{"compound": "AlInO3(11-20) surface", "space_group": "R3c, no. 161", "system": "film thickness 5.2 Å", "method": "DFT-r2SCAN", "ionisation energy [eV]": 6.61}
{"compound": "YScN2(110) surface", "space_group": "P4/mmm, no. 123", "system": "film thickness 9.4 Å", "method": "PW91", "ionisation energy [eV]": 3.14}